[r2SCAN+U] Sr2CoTeO6 (space group P21/c), (011) surface, ending in half a plane of Co over O: calculated surface bandgap E_g = 2.49 eV
[r2SCAN+U+rVV10] CuMnO2F2 (space group Cmmm, orthorhombic): exfoliation energy normalised by in-plane area = 28.8 meV Å⁻², E_exfoliation = 85 meV per atom, monolayer density of states at the Fermi level = 0.20 per eV per atom, energy overlap between the valence and conduction bands of a single layer = 0.66 eV
[r2SCAN+rVV10] AgHg2BSe4 (space group I-4, tetragonal), (1 0 2) surface, Se-terminated, with AgHg2BSe2 beneath, from the bulk band edges: electron affinity (EA) = 5.33 eV
[r²SCAN] Y3RuPd2 (space group P4/mmm), (001) surface, ending in Y over Ru and, on the other side, ending in Pd over Y: γ_avg = 1.38 J/m², average of the principal surface stresses (mean of both faces, tension positive) = 0.4 N/m
[r²SCAN] MgAs2 (space group I4_122, tetragonal), small hole polaron (remark: no self-trapped carrier was found): energy gain upon self-trapping = 0.00 eV
[r²SCAN] Bi0.25Eu0.75VO4 (space group I4_1/amd, tetragonal), randomly mixed alloy: ΔH_f = -2.76 eV atom⁻¹
[r²SCAN] Zr4AlC3 (space group P6_3/mmc, hexagonal), (0001) surface, Zr-terminated, with C beneath: work function Φ = 4.57 eV
[r2SCAN with HSE06 band edges] double perovskite Sr2InTaO6, Pr_Sr defect: ZPL (h⁺ capture at q = 0) = 5.08 eV, Franck–Condon relaxation energy on hole trapping by the 0 charge state = 1.00 eV, average phonon energy for hole capture in charge state 0 = 76 meV, HR factor S, lower limit (h⁺ capture, charge state 0) = 13.2, classical barrier for nonradiative hole capture in charge state 0 = 4.18 eV, PL peak position for radiative hole capture by the 0 charge state = 4.08 eV
[r2SCAN with HSE06 band edges] CuBSeS (space group Cc), Se on B's site, in the growth that favours it most: midgap formation energy = 3.24 eV
[r2SCAN+rVV10] Zn2SiTe4 (space group P-42m, tetragonal): exfoliation energy normalised by in-plane area = 14.8 meV Å⁻², E_exfoliation = 88 meV per atom, exfoliation energy from a more stable stacking = 18.2 meV Å⁻²
[r2SCAN+rVV10 with HSE06 band edges] silver tetrachloroaurate (space group C2/c, monoclinic), Va_Au defect (remark: further charges may be stable): ZPL (h⁺ capture at q = -1) = 1.12 eV, Franck–Condon relaxation energy on hole trapping by the -1 charge state = 0.34 eV, PL peak position for radiative hole capture by the -1 charge state = 0.78 eV, free-to-bound emission linewidth at 300 K (hole capture in charge state -1) = 0.31 eV
[HSE06] ordered W0.5Mo0.5Se2 (space group P-6m2, hexagonal), (0001) surface, Se-terminated, with Mo beneath, from the bulk band edges: VBM depth below vacuum = 5.28 eV
[r2SCAN+rVV10] C10H6CdN12 (space group I4_1/amd, tetragonal): exfoliation energy normalised by in-plane area = 19.4 meV Å⁻², E_exfoliation = 28 meV per atom, ionisation energy of the monolayer = 5.86 eV, electron affinity E_EA of the free-standing monolayer = 2.06 eV
[r2SCAN+rVV10] Y5PTe5 (space group C2/m, monoclinic), (0 0 1) surface, terminated by a half-occupied layer of Te, with Te and Y beneath: work function Φ = 4.22 eV
[r2SCAN+rVV10 with HSE06 band edges] SbAsSe3 (space group Pnma), Sn on Sb's site, in the growth that favours it most (remark: further charges may be stable): charge-state 0 formation energy (E_F at the VB maximum) = 0.76 eV, charge-state -1 formation energy (E_F at the VB maximum) = 0.76 eV
[HSE06] anatase TiO2 (space group I41/amd), Al on Ti's site next to interstitial H: binding energy (E_F at midgap, positive means attraction) = 0.23 eV, binding energy (E_F at the CBM, positive means attraction) = 0.23 eV, binding energy (neutral defects, positive means attraction) = 3.13 eV